We ran B3LYP-D4/C-PCM with 12 explicit outer waters on [MoO3(C2H3NO2)]²⁻ in aqueous solution (trigonal bipyramidal, singlet, ligand bound by 1 O on N and 1 carbonyl O; ligand, in any protonation state: acetohydroxamate) and found that its mean bond length from Mo to the ligand's O on N is 2.017 Å, its mean bond length from Mo to the ligand's carbonyl O is 2.202 Å, its mean Mo–O(oxido) bond length is 1.751 Å, its no. of H-bonds donated to outer H₂O is 0.00 and its number of solute–outer water hydrogen bonds with the solute as acceptor is 8.